Computed values

At the AFQMC level, AlAsSSe3 (P1) shows a cohesive energy of 3.344 eV/atom.